When HgIrCu2 in P4/mmm, No. 123 is calculated with HSE06, the DOS within ~0.2 eV of EF is 0.420 states/eV per atom and the average vF is 5.211 10⁵ m/s. When RuIrLa4Ca4 in I4/mmm, No. 139 ((001) plane strained biaxially by -1%) is calculated with PBEsol, the DOS within ~0.2 eV of EF is 0.908 states/eV per atom, the strain energy per atom is 2.041 meV atom⁻¹ and the average in-plane stress (σxx + σyy)/2 (tensile > 0) is -0.923 GPa. When Ag4ZrMg3 in P4/mmm, No. 123 is calculated with PBEsol, the DOS within ~0.2 eV of EF is 0.535 states/eV per atom, the Hill-averaged shear modulus GH is 29.49 GPa, the isotropic Young's modulus in the Voigt–Reuss–Hill (VRH) scheme is 78.96 GPa, the C11 is 140.2 GPa, the C12 is 27.47 GPa and the C13 is 76.08 GPa. We ran HSE06 on Ga3Y in Pm-3m, No. 221 and found that its DOS within ~0.2 eV of EF is 0.474 states/eV per atom and its average vF is 5.565 10⁵ m/s. When CoCuP in P4/nmm, No. 129 is calculated with HSE06, the DOS within ~0.2 eV of EF is 0.323 states/eV per atom, the degree of spin polarisation around EF is 53.34 % and the highest spin moment of any atom is 0.739 μ_B. When Pt2Ge in P6_3/mmc, No. 194 is calculated with WC, the DOS within ~0.2 eV of EF is 0.518 states/eV per atom. When Zr4AsN2S in P-6m2, No. 187 is calculated with HSE06, the DOS within ~0.2 eV of EF is 0.331 states/eV per atom. When AgCaGe in P6_3/mmc, No. 194 is calculated with rev-vdW-DF2 (remark: doubtful), the DOS within ~0.2 eV of EF is 0.504 states/eV per atom. We ran PBEsol on Ti4N5 in I4/m, No. 87 and found that its DOS within ~0.2 eV of EF is 0.215 states/eV per atom. When Cu in Fm-3m is calculated with optB86b-vdW, the DOS within ~0.2 eV of EF is 0.297 states/eV per atom, the average vF is 11.05 10⁵ m/s, the direction-averaged Drude plasma frequency is 9.078 eV and the (ρλ)_avg over directions is 6.644 10⁻¹⁶ Ω m². Experiment gives it a plasma energy of 9.3 eV (bulk). We ran r²SCAN+SOC on GaInCa2N2 in P4mm, No. 99 (at 9 gigapascals) and found that its DOS within ~0.2 eV of EF is 0.126 states/eV per atom. When Nb2CN in Pmma, No. 51 is calculated with PBEsol, the DOS within ~0.2 eV of EF is 0.460 states/eV per atom. We ran HSE06 on Ti3S2Se3Te in P3m1, No. 156 and found that its DOS within ~0.2 eV of EF is 0.223 states/eV per atom. We ran MS-B86bl on InPd3Sr2 in R-3m, No. 166 (lattice parameters set to Ca2Pd3In values) and found that its DOS within ~0.2 eV of EF is 0.411 states/eV per atom. When Y4O in Pm-3m, No. 221 (lattice parameters set to La4O values) is calculated with HSE06 (remark: doubtful), the DOS within ~0.2 eV of EF is 1.306 states/eV per atom. When Au4V in I4/mmm, No. 139 (+3% biaxial strain parallel to (001), zero out-of-plane strain) is calculated with LDA, the DOS within ~0.2 eV of EF is 0.670 states/eV per atom, the strain energy per atom is 33.23 meV atom⁻¹ and the average in-plane stress (σxx + σyy)/2 (tensile > 0) is 10.58 GPa. We ran r²SCAN+SOC on GaCuMg4 in I422, No. 97 ((100) plane strained biaxially by -1.5%) and found that its DOS within ~0.2 eV of EF is 0.357 states/eV per atom and its average in-plane stress (σxx + σyy)/2 (tensile > 0) is -0.879 GPa. We ran WC on orthorhombic Cu2GeSe3 in Imm2, No. 44 ((010) plane strained biaxially by -0.5%) and found that its DOS within ~0.2 eV of EF is 0.149 states/eV per atom. When NiBaPF in P4/nmm, No. 129 is calculated with BEEF-vdW, the DOS within ~0.2 eV of EF is 0.428 states/eV per atom. We ran SCAN+rVV10 on Be in P6_3/mmc, No. 194 ([0001]–[11-20] shear strain: +3.6%) and found that its DOS within ~0.2 eV of EF is 0.064 states/eV per atom, its direction-averaged Drude plasma frequency is 5.827 eV, its (ρλ)_avg over directions is 19.29 10⁻¹⁶ Ω m², its strain energy per atom is 5.790 meV atom⁻¹ and its shear stress component is 6.515 GPa. When Y2BiTe in R-3m is calculated with HSE06, the DOS within ~0.2 eV of EF is 0.354 states/eV per atom and the average vF is 7.165 10⁵ m/s. When SnGaZn4Sr2Ge2 in Amm2, No. 38 is calculated with PBEsol+D3(BJ), the DOS within ~0.2 eV of EF is 0.213 states/eV per atom. When LiMoTa2 in P4/mmm, No. 123 (lattice parameters set to Ta2MoZn values) is calculated with optB88-vdW, the DOS within ~0.2 eV of EF is 0.803 states/eV per atom and the average vF is 3.755 10⁵ m/s. When Bi3GaZr2 in P-4m2, No. 115 is calculated with r2SCAN, the DOS within ~0.2 eV of EF is 0.407 states/eV per atom.